Relaxed structures from a DFT study of C on Si's site near the interface of Al2O3 on 4H-SiC(0001)

They can include metastable forms and reference structures, such as a clean host or a free molecule. Learned potentials proposed many of the starting structures, and made any amorphous part.

A periodic cell (Al50C76H4O81Si74, charge -2), relaxed in r2SCAN:
285
Lattice="11.0974 0 0 -0.4268 11.0892 0 0.2194 0.2714 24.2736" pbc="T T T"
C 8.186 0.782 0.14
C 10.341 3.104 0.232
C 7.314 3.728 0.236
C 4.282 4.435 0.161
C 6.486 6.655 0.191
C 0.464 8.215 0.166
C 5.599 9.607 0.237
C 0.042 0.12 0.302
C 5.182 1.496 0.297
C 2.226 2.313 0.341
C 3.476 7.523 0.297
C 8.685 8.912 0.282
C 2.645 10.351 0.251
C 1.309 5.247 0.402
C 9.467 5.982 0.436
Si 6.494 0.25 0.798
Si 8.621 2.511 0.788
Si 5.598 3.248 0.827
Si 4.75 6.185 0.756
Si 6.899 8.397 0.8
Si 0.93 9.922 0.827
Si 3.479 0.965 0.869
Si 0.468 1.852 0.88
Si 7.731 5.445 0.883
Si 1.735 7.028 0.853
Si 9.01 10.682 0.887
Si 2.647 4.033 0.986
Si 9.935 7.707 0.97
Si 3.925 9.213 0.965
Si 10.716 4.747 1.064
C 6.469 0.3 2.736
C 8.609 2.524 2.734
C 5.6 3.265 2.747
C 4.745 6.221 2.713
C 6.912 8.429 2.734
C 3.471 1.049 2.777
C 0.497 1.814 2.79
C 2.622 4.023 2.844
C 7.733 5.474 2.787
C 1.762 6.982 2.777
C 9.896 7.712 2.841
C 3.91 9.193 2.837
C 0.901 9.933 2.765
C 9.017 10.666 2.786
C 10.723 4.751 2.899
Si 1.766 0.56 3.401
Si 9.874 1.306 3.397
Si 6.895 2.031 3.355
Si 3.909 2.769 3.411
Si 8.999 4.24 3.43
Si 6.019 4.991 3.383
Si 3.053 5.762 3.406
Si 8.171 7.205 3.403
Si 5.192 7.944 3.377
Si 2.188 8.709 3.413
Si 10.306 9.449 3.419
Si 7.313 10.162 3.38
Si 4.337 10.918 3.406
Si 0.915 3.516 3.462
Si 0.071 6.489 3.459
C 1.765 0.566 5.313
C 9.872 1.314 5.306
C 6.887 2.047 5.271
C 3.902 2.781 5.318
C 0.913 3.523 5.346
C 9.007 4.259 5.328
C 6.021 5.002 5.297
C 3.045 5.754 5.311
C 0.061 6.485 5.346
C 8.165 7.22 5.308
C 5.181 7.953 5.296
C 2.184 8.701 5.321
C 10.302 9.45 5.322
C 7.31 10.172 5.285
C 4.325 10.923 5.304
Si 6.461 0.323 5.891
Si 3.474 1.056 5.939
Si 0.484 1.793 5.941
Si 8.581 2.536 5.93
Si 5.613 3.274 5.923
Si 2.624 4.024 5.937
Si 7.727 5.499 5.93
Si 4.751 6.237 5.929
Si 9.87 7.723 5.936
Si 6.883 8.455 5.917
Si 3.897 9.196 5.927
Si 0.912 9.935 5.947
Si 9.013 10.678 5.924
Si 10.721 4.756 5.952
Si 1.765 6.979 5.952
C 6.455 0.329 7.761
C 3.476 1.062 7.839
C 0.484 1.795 7.829
C 8.573 2.543 7.827
C 5.616 3.28 7.827
C 2.621 4.028 7.826
C 10.714 4.758 7.844
C 7.728 5.518 7.825
C 4.746 6.241 7.825
C 1.758 6.974 7.845
C 9.864 7.73 7.823
C 6.874 8.471 7.809
C 3.891 9.205 7.838
C 0.911 9.931 7.847
C 9.007 10.687 7.821
Si 8.123 0.814 8.441
Si 5.204 1.537 8.45
Si 10.284 3.018 8.449
Si 8.579 8.962 8.442
Si 5.606 9.727 8.428
Si 2.199 2.302 8.452
Si 7.316 3.804 8.472
Si 4.333 4.507 8.452
Si 1.33 5.245 8.475
Si 9.435 6.011 8.462
Si 6.447 6.755 8.45
Si 3.465 7.475 8.463
Si 0.471 8.203 8.473
Si 2.608 10.44 8.502
Si 10.721 11.158 8.46
C 7.959 0.776 10.344
C 5.329 1.435 10.347
C 2.225 2.306 10.334
C 10.256 2.984 10.334
C 4.351 4.478 10.349
C 9.436 6.032 10.342
C 6.433 6.81 10.345
C 8.57 8.972 10.335
C 5.637 9.89 10.326
C 7.334 3.853 10.396
C 1.318 5.229 10.387
C 3.464 7.489 10.358
C 0.461 8.189 10.371
C 2.592 10.452 10.446
C 10.696 11.146 10.354
C 6.438 0.324 10.849
Si 0.502 1.787 10.913
Si 8.52 2.508 10.932
Si 5.669 3.238 10.942
Si 6.857 8.55 10.93
Si 8.942 10.702 10.936
Si 3.538 1.106 11.031
Si 2.631 4.023 10.965
Si 10.658 4.74 10.963
Si 7.743 5.627 11.043
Si 4.75 6.244 10.954
Si 1.745 6.958 10.986
Si 9.837 7.746 10.991
Si 3.922 9.24 10.962
Si 0.875 9.894 11.026
O 6.427 0.286 12.279
H 0.542 1.76 12.389
H 4.74 6.222 12.443
O 10.484 4.688 12.547
O 3.552 1.456 12.602
O 8.48 2.441 12.598
O 5.69 3.229 12.605
O 2.791 4.1 12.634
O 7.799 5.945 12.645
O 1.78 6.9 12.642
O 9.642 7.929 12.644
O 6.797 8.591 12.635
O 4.116 9.164 12.579
O 9.036 10.745 12.571
O 0.79 9.62 12.663
Al 5.594 9.893 13.184
Al 4.084 2.893 13.534
Al 8.037 7.495 13.609
Al 9.59 1.011 13.791
Al 6.927 2.399 13.794
Al 9.444 4.021 13.773
Al 1.795 8.344 13.828
Al 10.125 9.39 13.771
Al 2.57 5.358 13.984
O 10.396 2.562 14.199
O 10.523 11.067 14.429
O 7.957 1.003 14.609
O 5.253 2.018 14.65
O 7.788 3.801 14.57
O 2.556 9.853 14.577
O 3.947 4.358 14.749
O 8.57 8.968 14.659
O 2.82 7.001 14.761
O 0.274 8.484 14.846
Al 1.18 11.032 14.851
O 2.087 1.644 14.972
O 1.264 4.522 14.988
O 5.437 10.156 14.958
O 9.773 5.22 15.097
Al 0.768 2.769 15.154
O 7.585 6.838 15.266
Al 7.89 5.146 15.753
Al 3.863 9.541 15.847
Al 6.713 11.162 15.84
Al 0.149 5.506 15.997
Al 4.69 1.444 16.199
Al 8.09 8.4 16.326
Al 4.457 4.392 16.442
Al 2.931 7.161 16.523
O 0.641 10.589 16.583
O 11.016 2.379 16.7
O 6.245 4.33 16.698
O 4.598 8.004 16.721
Al 0.398 8.558 16.7
O 1.068 6.812 16.76
O 3.546 11.049 16.779
O 6.334 1.319 16.875
O 2.362 8.836 16.874
O 7.43 10.06 16.986
O 4.057 2.786 17.181
O 9.693 8.421 17.177
O 8.774 5.073 17.336
O 3.302 5.535 17.267
Al 0.324 0.875 17.511
Al 6.843 2.878 17.645
O 0.254 4.709 17.619
Al 9.939 3.583 17.724
O 7.2 7.514 17.806
Al 2.067 10.446 17.76
O 8.518 2.504 17.882
O 1.955 1.076 18.246
Al 1.8 5.3 18.32
Al 8.52 6.462 18.414
Al 5.4 7.81 18.354
O 10.193 0.22 18.547
Al 3.238 2.196 18.65
O 0.606 8.948 18.603
Al 7.154 10.309 18.771
Al 9.966 8.949 19.012
O 5.57 9.573 18.977
O 2.267 3.658 19.102
O 10.374 2.883 19.33
O 6.214 3.365 19.312
Al 9.193 1.462 19.404
O 9.764 7.182 19.436
O 2.643 10.04 19.356
O 4.567 1.153 19.519
O 5.496 6.241 19.465
O 3.759 7.884 19.544
O 7.394 0.843 19.559
O 1.633 6.466 19.652
Al 1.986 8.345 19.689
O 8.34 9.399 19.688
O 8.177 5.397 19.803
Al 4.242 10.413 19.819
Al 0.812 3.189 20.037
Al 6.536 4.967 19.988
Al 5.967 1.985 20.428
Al 4.416 6.868 20.79
O 1.291 1.783 20.89
Al 9.381 6.235 20.954
O 9.648 0.99 21.146
O 10.458 9.615 21.094
O 0.628 4.451 21.18
Al 0.318 0.305 21.527
O 4.36 2.67 21.493
Al 1.473 6.078 21.452
O 1.769 8.379 21.536
Al 8.576 9.206 21.488
O 3.401 5.606 21.583
O 4.338 10.26 21.594
O 8.227 7.395 21.689
O 5.65 7.797 21.723
Al 2.804 1.607 21.841
O 7.217 2.276 21.808
O 6.458 5.054 21.81
O 10.877 6.818 21.8
O 1.799 11.028 21.945
O 7.193 10.274 22.006
O 9.223 4.661 22.073
Al 8.33 0.851 22.373
Al 0.064 8.472 22.437
Al 6.819 6.752 22.509
Al 7.664 3.889 22.555
Al 3.906 4.143 22.567
Al 5.614 9.46 22.553
Al 2.794 9.705 22.578
Al 10.865 4.3 22.746
O 2.594 2.834 23.138
O 11.077 0.582 23.193
O 1.263 5.336 23.243
O 3.73 8.258 23.183
O 9.37 9.122 23.153
H 5.389 1.758 23.474
H 9.737 6.309 23.623

A periodic cell (Al50C76H4O81Si74, charge +2), relaxed in HSE06:
285
Lattice="11.0974 0 0 -0.4268 11.0892 0 0.2194 0.2714 24.2736" pbc="T T T"
C 8.177 0.784 0.125
C 10.326 3.068 0.224
C 7.315 3.732 0.213
C 4.283 4.425 0.177
C 6.485 6.641 0.227
C 0.442 8.193 0.214
C 8.684 8.899 0.245
C 5.587 9.614 0.182
C 0.059 0.077 0.286
C 5.176 1.504 0.317
C 3.429 7.502 0.272
C 2.589 10.467 0.276
C 2.216 2.324 0.371
C 1.29 5.219 0.363
C 9.464 5.963 0.428
Si 6.487 0.252 0.802
Si 8.609 2.507 0.788
Si 5.61 3.257 0.841
Si 4.741 6.177 0.764
Si 6.898 8.387 0.782
Si 9.005 10.667 0.849
Si 0.463 1.827 0.88
Si 7.734 5.433 0.898
Si 1.708 6.997 0.866
Si 3.923 9.195 0.898
Si 0.879 9.886 0.884
Si 3.493 1.06 0.982
Si 2.639 4.041 0.999
Si 9.918 7.683 0.986
Si 10.71 4.724 1.053
C 6.482 0.285 2.724
C 8.614 2.508 2.723
C 5.614 3.258 2.749
C 4.749 6.212 2.705
C 6.923 8.424 2.706
C 3.486 1.047 2.828
C 0.506 1.79 2.778
C 2.631 4.013 2.849
C 7.746 5.455 2.787
C 1.766 6.953 2.775
C 9.899 7.69 2.84
C 3.905 9.191 2.775
C 0.932 9.912 2.777
C 9.04 10.653 2.75
C 10.733 4.726 2.886
Si 6.907 2.019 3.35
Si 5.202 7.935 3.343
Si 1.772 0.546 3.414
Si 9.886 1.29 3.381
Si 3.927 2.778 3.428
Si 9.013 4.219 3.423
Si 6.032 4.983 3.38
Si 3.063 5.746 3.41
Si 8.179 7.187 3.39
Si 2.205 8.677 3.404
Si 10.32 9.425 3.403
Si 7.334 10.148 3.357
Si 4.356 10.899 3.4
Si 0.927 3.497 3.455
Si 0.081 6.462 3.454
C 1.787 0.544 5.311
C 9.898 1.288 5.288
C 6.906 2.026 5.264
C 3.926 2.768 5.318
C 0.939 3.495 5.336
C 9.035 4.229 5.317
C 6.045 4.985 5.288
C 3.072 5.73 5.308
C 0.093 6.453 5.334
C 8.193 7.191 5.284
C 5.206 7.938 5.261
C 2.222 8.675 5.307
C 10.336 9.419 5.293
C 7.339 10.15 5.263
C 4.348 10.898 5.292
Si 6.485 0.3 5.864
Si 3.498 1.042 5.92
Si 0.508 1.772 5.928
Si 8.607 2.507 5.906
Si 5.635 3.26 5.91
Si 2.647 4.002 5.93
Si 10.75 4.726 5.938
Si 7.758 5.471 5.906
Si 4.778 6.222 5.91
Si 1.799 6.952 5.941
Si 9.904 7.69 5.905
Si 6.917 8.422 5.876
Si 3.934 9.171 5.905
Si 0.944 9.905 5.921
Si 9.052 10.644 5.879
C 6.49 0.296 7.756
C 3.509 1.048 7.825
C 0.516 1.768 7.823
C 8.605 2.5 7.817
C 5.64 3.261 7.819
C 2.65 4 7.825
C 10.755 4.721 7.83
C 7.777 5.473 7.795
C 4.786 6.226 7.808
C 1.81 6.949 7.835
C 9.919 7.686 7.786
C 6.933 8.415 7.766
C 3.948 9.183 7.829
C 0.96 9.897 7.814
C 9.067 10.633 7.768
Si 8.198 0.746 8.334
Si 5.227 1.529 8.417
Si 2.222 2.28 8.446
Si 10.314 2.988 8.435
Si 7.343 3.77 8.441
Si 4.355 4.506 8.431
Si 9.481 5.974 8.43
Si 6.502 6.696 8.421
Si 0.52 8.17 8.441
Si 8.643 8.904 8.391
Si 5.689 9.658 8.354
Si -0.323 11.122 8.417
Si 1.368 5.224 8.455
Si 3.516 7.46 8.458
Si 2.654 10.419 8.45
C 8.059 0.638 10.255
C 10.243 2.947 10.325
C 4.336 4.542 10.334
C 9.495 5.992 10.308
C 6.508 6.71 10.308
C 0.527 8.162 10.341
C 8.654 8.898 10.271
C 5.801 9.79 10.292
C 10.765 11.107 10.311
C 5.137 1.647 10.365
C 2.194 2.306 10.374
C 7.337 3.799 10.36
C 1.358 5.223 10.363
C 3.537 7.527 10.371
C 2.655 10.452 10.366
C 6.36 11.098 10.614
Si 0.471 1.758 10.908
Si 8.499 2.45 10.885
Si 5.633 3.374 10.93
Si 10.709 4.715 10.934
Si 4.805 6.269 10.945
Si 6.99 8.396 10.939
Si 4.007 9.285 10.942
Si 9.059 10.59 10.862
Si 3.448 1.091 10.979
Si 2.641 4.032 10.952
Si 7.832 5.544 11.017
Si 1.804 6.951 10.964
Si 9.913 7.701 10.965
Si 0.948 9.862 10.966
O 5.971 0.799 11.312
H 0.496 1.694 12.384
H 4.804 6.222 12.434
O 8.36 2.349 12.528
O 10.619 4.684 12.518
O 6.93 8.3 12.53
O 9.014 10.74 12.486
O 5.641 3.259 12.601
O 2.803 4.045 12.638
O 1.811 6.88 12.63
O 9.732 7.919 12.615
O 4.047 9.417 12.556
O 0.907 9.649 12.607
O 3.687 1.157 12.661
O 8.031 5.707 12.652
Al 4.072 3.027 13.573
Al 8.072 7.426 13.555
Al 3.884 10.791 13.587
Al 9.472 1.093 13.684
Al 9.404 4.228 13.687
Al 10.02 9.459 13.709
Al 6.922 2.524 13.812
Al 1.74 8.375 13.778
Al 2.497 5.413 13.969
O 10.259 2.654 14.108
O 10.354 11.133 14.387
O 7.818 1.021 14.498
O 5.161 2.052 14.636
O 7.787 3.851 14.589
O 8.572 8.928 14.603
O 2.566 10.052 14.586
O 3.921 4.455 14.753
O 2.733 7.079 14.762
O 0.298 8.771 14.822
O 1.933 1.628 14.863
Al 0.941 11.036 14.916
O 1.224 4.533 14.978
Al 0.639 2.785 15.056
O 9.77 5.322 15.059
O 5.012 10.56 15.07
O 7.569 6.827 15.221
Al 7.939 5.185 15.768
Al 6.603 11.205 15.75
Al 0.121 5.491 16.034
Al 3.754 9.617 16.096
Al 4.711 1.417 16.236
Al 8.066 8.392 16.227
Al 4.426 4.426 16.451
Al 2.77 7.179 16.527
O 10.887 2.402 16.621
O 0.488 10.697 16.646
O 0.917 6.909 16.671
Al 0.281 8.623 16.678
O 6.224 4.383 16.755
O 4.469 8.03 16.818
O 2.239 8.906 16.844
O 6.373 1.406 16.874
O 7.267 10.025 16.86
O 3.403 11.154 16.974
O 4.019 2.798 17.134
O 9.613 8.453 17.171
O 8.897 5.108 17.324
O 3.221 5.555 17.282
Al 0.17 1 17.627
Al 6.821 2.957 17.728
O 0.341 4.691 17.666
O 7.229 7.446 17.695
Al 10.015 3.582 17.775
Al 1.857 10.469 17.856
O 8.504 2.663 18.129
Al 5.576 7.791 18.215
O 1.816 1.114 18.374
Al 8.62 6.533 18.369
Al 1.867 5.163 18.453
O 9.58 11.211 18.535
Al 3.257 2.119 18.586
O 0.527 9.076 18.617
Al 7.078 10.322 18.674
O 5.494 9.496 18.87
Al 9.845 9.118 19.018
O 10.654 2.548 19.192
O 2.366 3.555 19.221
O 2.661 9.994 19.323
Al 9.106 1.452 19.418
O 6.124 3.476 19.367
O 9.795 7.272 19.442
O 7.331 0.822 19.536
O 4.575 1.187 19.467
O 5.32 6.474 19.519
O 8.121 9.297 19.613
O 1.674 6.443 19.692
Al 4.266 10.466 19.686
O 8.103 5.542 19.756
Al 1.74 8.434 19.847
Al 6.449 5.138 19.954
Al 0.999 2.828 20.128
Al 5.886 2.058 20.465
O 3.341 8.143 20.619
Al 9.41 6.302 20.932
O 10.162 9.728 20.917
O 1.507 1.363 21.052
Al 4.394 6.907 21.079
O 9.6 1.176 21.205
O 0.649 4.179 21.185
Al 1.491 5.809 21.437
Al 8.492 9.191 21.414
O 4.485 10.327 21.442
Al 11.135 0.263 21.503
O 1.332 9.118 21.526
O 4.406 2.549 21.607
O 3.405 5.472 21.609
O 11.014 6.845 21.741
O 8.265 7.407 21.725
O 7.189 2.343 21.786
O 6.431 5.15 21.785
O 5.711 7.88 21.858
O 9.233 4.701 22.01
O 7.253 10.369 21.973
Al 2.971 1.439 22.141
Al 2.998 9.332 22.059
Al 8.244 0.95 22.388
Al 7.646 3.961 22.518
Al 5.736 9.6 22.488
Al 3.937 4.065 22.62
Al 6.869 6.787 22.572
Al -0.009 8.508 22.554
Al 10.824 4.217 22.74
O 0.386 0.343 23.148
O 3.517 8.046 23.134
O 9.372 9.146 23.118
O 2.751 10.96 23.053
O 2.608 2.817 23.192
O 1.22 5.256 23.226
H 5.368 1.772 23.497
H 9.734 6.281 23.613

A periodic cell (Al50C76H4O81Si74, charge +2), relaxed in HSE06:
285
Lattice="11.0974 0 0 -0.4268 11.0892 0 0.2194 0.2714 24.2736" pbc="T T T"
C 8.171 0.784 0.126
C 10.32 3.068 0.225
C 7.309 3.732 0.215
C 4.276 4.424 0.179
C 6.478 6.642 0.226
C 0.434 8.195 0.216
C 8.676 8.9 0.247
C 5.58 9.614 0.183
C 0.052 0.078 0.289
C 5.169 1.503 0.319
C 3.421 7.501 0.271
C 2.581 10.466 0.278
C 2.21 2.323 0.373
C 1.285 5.22 0.365
C 9.458 5.965 0.43
Si 6.48 0.25 0.802
Si 8.603 2.507 0.789
Si 5.603 3.256 0.84
Si 4.733 6.177 0.762
Si 6.89 8.387 0.784
Si 0.456 1.827 0.882
Si 7.727 5.436 0.897
Si 1.7 6.998 0.867
Si 3.915 9.194 0.899
Si 0.87 9.886 0.888
Si 8.997 10.668 0.852
Si 3.486 1.058 0.984
Si 2.632 4.041 1.001
Si 9.91 7.686 0.989
Si 10.704 4.726 1.053
C 6.471 0.28 2.725
C 8.605 2.507 2.724
C 5.606 3.254 2.749
C 4.736 6.21 2.704
C 6.909 8.423 2.708
C 3.476 1.043 2.831
C 0.497 1.787 2.781
C 7.736 5.458 2.786
C 1.753 6.951 2.777
C 9.885 7.693 2.846
C 3.892 9.187 2.776
C 0.918 9.911 2.784
C 9.027 10.652 2.754
C 2.621 4.009 2.85
C 10.724 4.726 2.885
Si 6.898 2.013 3.349
Si 5.189 7.932 3.346
Si 1.763 0.543 3.418
Si 9.877 1.287 3.385
Si 3.918 2.773 3.427
Si 9.002 4.222 3.418
Si 6.022 4.983 3.373
Si 3.05 5.743 3.41
Si 8.164 7.191 3.397
Si 2.191 8.674 3.407
Si 10.304 9.427 3.414
Si 7.322 10.144 3.363
Si 4.346 10.892 3.402
Si 0.915 3.494 3.457
Si 0.064 6.463 3.455
C 1.778 0.539 5.318
C 9.888 1.286 5.294
C 6.898 2.014 5.263
C 3.918 2.759 5.317
C 0.925 3.491 5.338
C 9.021 4.236 5.306
C 6.035 4.984 5.276
C 3.055 5.723 5.31
C 0.067 6.457 5.336
C 8.169 7.2 5.294
C 5.188 7.93 5.265
C 2.199 8.669 5.309
C 10.311 9.426 5.309
C 7.325 10.143 5.269
C 4.337 10.884 5.295
Si 6.474 0.283 5.869
Si 3.492 1.03 5.919
Si 0.5 1.767 5.936
Si 8.601 2.516 5.892
Si 5.632 3.26 5.887
Si 2.634 3.991 5.929
Si 10.734 4.727 5.934
Si 7.745 5.476 5.899
Si 4.763 6.212 5.908
Si 1.774 6.945 5.936
Si 9.878 7.697 5.918
Si 6.888 8.425 5.902
Si 3.911 9.156 5.911
Si 0.923 9.9 5.929
Si 9.025 10.65 5.904
C 6.473 0.281 7.763
C 3.512 1.024 7.834
C 0.516 1.758 7.834
C 8.607 2.526 7.786
C 5.649 3.267 7.785
C 2.643 3.975 7.825
C 10.741 4.721 7.826
C 7.765 5.486 7.785
C 4.77 6.203 7.806
C 1.774 6.929 7.827
C 9.881 7.701 7.803
C 6.883 8.425 7.806
C 3.913 9.15 7.824
C 0.928 9.891 7.824
C 9.02 10.654 7.812
Si 8.156 0.813 8.345
Si 5.243 1.543 8.35
Si 10.319 2.988 8.426
Si 7.353 3.786 8.415
Si 4.352 4.476 8.417
Si 9.467 5.98 8.431
Si 6.48 6.688 8.433
Si 3.479 7.415 8.439
Si 0.491 8.159 8.448
Si 8.588 8.917 8.43
Si 5.616 9.655 8.435
Si 2.633 10.382 8.449
Si 10.741 11.117 8.438
Si 2.234 2.25 8.459
Si 1.356 5.198 8.45
C 7.975 0.821 10.271
C 5.411 1.496 10.287
C 10.303 2.945 10.319
C 7.378 3.817 10.335
C 4.365 4.431 10.319
C 9.492 5.992 10.309
C 6.487 6.645 10.321
C 3.455 7.359 10.341
C 0.497 8.134 10.349
C 8.562 8.916 10.312
C 10.693 11.094 10.328
C 2.298 2.207 10.392
C 1.36 5.146 10.36
C 5.567 9.505 10.401
C 2.629 10.37 10.358
C 6.567 0.661 10.629
Si 0.52 1.717 10.915
Si 8.572 2.538 10.885
Si 5.711 3.299 10.89
Si 10.719 4.704 10.932
Si 4.788 6.168 10.934
Si 8.924 10.638 10.898
Si 3.626 0.961 10.956
Si 2.668 3.953 10.954
Si 7.836 5.532 11.022
Si 1.748 6.865 10.966
Si 9.869 7.715 10.968
Si 6.903 8.32 10.996
Si 3.827 9.056 10.954
Si 0.891 9.851 10.964
O 5.834 10.677 11.352
H 0.529 1.689 12.39
H 4.766 6.141 12.423
O 8.39 2.408 12.526
O 10.635 4.675 12.515
O 8.974 10.765 12.517
O 3.875 0.989 12.614
O 5.681 3.196 12.564
O 2.844 4.01 12.641
O 1.793 6.821 12.635
O 9.722 7.909 12.619
O 6.893 8.215 12.588
O 3.74 9.14 12.597
O 0.857 9.647 12.607
O 8.055 5.667 12.658
Al 3.918 10.616 13.539
Al 4.148 3.105 13.599
Al 8.1 7.414 13.577
Al 9.498 1.092 13.703
Al 9.408 4.23 13.678
Al 1.827 8.398 13.733
Al 10.071 9.446 13.71
Al 6.952 2.535 13.842
Al 2.505 5.441 13.952
O 10.277 2.656 14.113
O 10.384 11.131 14.384
O 7.832 1.034 14.497
O 7.804 3.857 14.612
O 8.612 8.923 14.609
O 2.58 10.061 14.606
O 5.201 2.124 14.664
O 1.963 1.638 14.84
O 3.96 4.513 14.751
O 2.769 7.095 14.751
O 0.351 8.762 14.811
Al 0.973 11.045 14.91
Al 0.667 2.792 15.046
O 1.253 4.54 14.969
O 5.047 10.502 15.008
O 9.792 5.319 15.058
O 7.596 6.827 15.239
Al 6.606 11.194 15.73
Al 7.97 5.189 15.784
Al 0.148 5.496 16.024
Al 3.779 9.619 16.097
Al 4.711 1.453 16.231
Al 8.093 8.399 16.23
Al 4.45 4.45 16.459
Al 2.794 7.186 16.516
O 10.919 2.406 16.616
O 0.517 10.704 16.639
O 0.945 6.91 16.668
Al 0.31 8.626 16.662
O 6.244 4.387 16.77
O 4.497 8.034 16.814
O 6.377 1.396 16.863
O 2.269 8.911 16.855
O 7.279 10.028 16.852
O 3.44 11.162 16.956
O 4.025 2.822 17.139
O 9.641 8.462 17.17
O 8.924 5.113 17.333
O 3.242 5.569 17.288
Al 0.196 1.002 17.62
Al 6.836 2.947 17.726
O 0.363 4.694 17.657
O 7.25 7.456 17.703
Al 10.037 3.584 17.767
Al 1.883 10.476 17.85
O 8.523 2.66 18.111
Al 5.595 7.797 18.216
O 1.843 1.122 18.366
Al 8.636 6.536 18.374
Al 1.88 5.178 18.451
O 9.609 11.217 18.535
Al 3.271 2.137 18.594
O 0.545 9.084 18.616
Al 7.09 10.329 18.666
O 5.508 9.502 18.872
Al 9.864 9.122 19.011
O 10.666 2.558 19.19
O 2.376 3.568 19.229
O 2.676 10.009 19.324
Al 9.123 1.455 19.409
O 6.139 3.477 19.366
O 9.806 7.28 19.447
O 7.348 0.83 19.524
O 4.59 1.196 19.466
O 5.332 6.477 19.518
O 8.139 9.311 19.607
O 1.68 6.451 19.696
Al 4.281 10.473 19.689
O 8.114 5.545 19.758
Al 1.753 8.441 19.842
Al 6.46 5.14 19.951
Al 1.006 2.839 20.131
Al 5.89 2.067 20.469
O 3.356 8.152 20.611
Al 9.415 6.308 20.936
O 10.172 9.729 20.927
O 1.509 1.369 21.051
Al 4.398 6.909 21.074
O 9.604 1.181 21.202
O 0.649 4.187 21.186
Al 1.49 5.817 21.439
Al 8.496 9.196 21.41
O 4.49 10.337 21.446
Al 11.138 0.27 21.503
O 1.34 9.114 21.523
O 4.404 2.554 21.607
O 3.406 5.478 21.609
O 11.013 6.849 21.747
O 8.264 7.413 21.721
O 7.19 2.345 21.788
O 6.434 5.154 21.783
O 5.711 7.885 21.859
O 9.232 4.705 22.015
O 7.254 10.373 21.969
Al 2.972 1.44 22.143
Al 3.004 9.335 22.057
Al 8.247 0.952 22.386
Al 7.646 3.964 22.52
Al -0.011 8.519 22.549
Al 5.739 9.604 22.489
Al 3.931 4.069 22.621
Al 6.869 6.791 22.571
Al 10.823 4.22 22.741
O 3.511 8.045 23.133
O 9.365 9.149 23.121
O 2.747 10.96 23.055
O 0.381 0.343 23.15
O 2.605 2.815 23.193
O 1.22 5.255 23.227
H 5.361 1.769 23.499
H 9.731 6.286 23.616
